crystal & symmetry & functional & result \\
\hline
Ni4Ir2In2C & P4/mmm & r²SCAN & bulk modulus 207 GPa \\
orthorhombic TiPd$_2$Zn & Pmmn & r²SCAN & resistivity times mean free path along worst axis 17.6 ×10⁻¹⁶ Ω m² \\
monoclinic ScNb$_5$C$_5$ & C2/m & r²SCAN & interband ε2 (0.5 eV) 56; interband ε2 (0.75 eV) 37; interband ε2 (1 eV) 29; interband ε2 (1.25 eV) 24; interband ε2 (1.5 eV) 21; interband ε2 (2 eV) 20 \\
triclinic KNiH$_9$C$_2$O$_{10}$ & P$\bar{1}$ & r2SCAN+U & Curie Weiss temperature -1.6 K \\
monoclinic Ta$_3$NbSn & C2/c & r²SCAN & electrons per atom (filled shells, Sn 5p) 2.9; band centre from the Fermi level (filled shells, Sn 5p) -3.47 eV \\
Pb2Ac2O7 & Fd-3m & r2SCAN shifted to the HSE06 gap & refractive index at long wavelengths 2.20; electronic permittivity 4.82; refractive index at 589 nm 2.35; onset of direct absorption at 1 per μm 2.39 eV; calculated onset above band gap 0.63 eV; onset of direct absorption at 10 per μm 3.15 eV \\
Fe2Ir3 & R-3m & r²SCAN & mean Bader charge (Fe) 0.60 e; mean Bader charge (Ir) -0.40 e \\
monoclinic LaSc$_5$ & Cm & r²SCAN & mean Bader basin volume (La) 36.0 Å³; mean Bader basin volume (Sc) 24.0 Å³ \\
orthorhombic Nb$_2$O$_2$(SO$_4$)$_3$ & Pna2$_1$ & r2SCAN shifted to the HSE06 gap & refractive index at long wavelengths 1.77; electronic permittivity 3.12; refractive index at 589 nm 1.80; birefringence at long wavelengths 0.092; birefringence at 589 nm 0.093; Abbe number 35 \\
tetragonal NbNiIrGa & I$\bar{4}$m2 & r²SCAN & mean Bader charge (Nb) 1.34 e; mean Bader charge (Ni) -0.19 e; mean Bader charge (Ir) -1.43 e; mean Bader charge (Ga) 0.28 e \\
BaBiF7 & Pa-3 & r²SCAN & field gradient Vzz (Bi) -7.02 ×10²¹ V/m²; field gradient's asymmetry (Bi) 0.00; quadrupole coupling size (Bi) 71.6 MHz; highest NQR line (Bi) 11.9 MHz \\
inverse spinel NiAl$_2$O$_4$ & Imma & r2SCAN+U & largest spin moment within a sphere 1.67 μB \\
monoclinic Ti$_4$AsSe$_5$ & C2/m & r²SCAN & electrons per atom (filled shells, Ti 3d) 2.8; band centre from the Fermi level (filled shells, Ti 3d) -2.94 eV; electrons per atom (filled shells, As 4s) 1.6; band centre from the Fermi level (filled shells, As 4s) -12.11 eV; electrons per atom (filled shells, As 4p) 3.9; band centre from the Fermi level (filled shells, As 4p) -4.16 eV \\
YFeRuP2 & I-4m2 & r²SCAN & electrons per atom (filled shells, Y 4d) 2.2; band centre from the Fermi level (filled shells, Y 4d) -3.43 eV; electrons per atom (filled shells, Fe 3d) 7.1; band centre from the Fermi level (filled shells, Fe 3d) -1.89 eV; electrons per atom (filled shells, Ru 4d) 7.5; band centre from the Fermi level (filled shells, Ru 4d) -3.54 eV \\
GdH3 & P63/mmc & r²SCAN & net moment 0.00 μB per atom \\
trigonal TiTeSe & P3m1 & HSE & calculated band gap with spin-orbit coupling 0.00 eV \\
trigonal SrSmInBr$_6$ & P$\bar{3}$1c & r2SCAN+rVV10 & field gradient Vzz (Sr) 1.34 ×10²¹ V/m²; field gradient's asymmetry (Sr) 0.00; quadrupole coupling size (Sr) 9.90 MHz; highest NQR line (Sr) 1.65 MHz; field gradient Vzz (In) 0.95 ×10²¹ V/m²; field gradient's asymmetry (In) 0.00 \\
SmGdO2Cl2 & P4mm & r²SCAN & distance to the next valence band of its spin 0.00 eV \\
hexagonal Ca$_3$NiGa$_3$Si$_2$ & P$\bar{6}$2m & r²SCAN & wavelength (dip in reflectance) 720 nm; reflectance (dip in reflectance) 51 % \\
orthorhombic FeNi & Pmma & r²SCAN & mean Bader basin volume (Fe) 10.7 Å³; mean Bader basin volume (Ni) 11.8 Å³ \\
CaTiIr2Ga & I-4m2 & r²SCAN & absorption of a small sphere in water (400 to 700 nm) 13 μm²/μm³; absorption of a small sphere in water (700 to 1350 nm) 5.9 μm²/μm³ \\
triclinic ZnV$_2$O$_4$ & P1 & r2SCAN+U & nearest neighbours (V–O) 1.90 Å; nearest neighbours (Zn–O) 1.93 Å \\
rhombohedral Ni$_2$MnFe$_3$(PO$_4$)$_6$ & R3 & r2SCAN+U & volume 11.8 Å³ per atom \\
orthorhombic CsBeAsO$_4$ & Pna2$_1$ & r²SCAN & electrons per atom (filled shells, Cs 5p) 5.9; band centre from the valence band top (filled shells, Cs 5p) -6.00 eV; electrons per atom (filled shells, As 4s) 0.5; band centre from the valence band top (filled shells, As 4s) -8.50 eV; electrons per atom (filled shells, As 4p) 1.2; band centre from the valence band top (filled shells, As 4p) -4.69 eV \\